| Compound | Space group | Case | Functional | Work function [eV] |
|---|---|---|---|---|
| orthorhombic Al6RhIr5 | Cmmm, #65 | (010) face, 19.0 Å film | HISS | 5.3 |
| rhombohedral Pd2PtTe6 | R-3, #148 | (10-11) face, 11.3 Å film | PBEsol | 4.8 |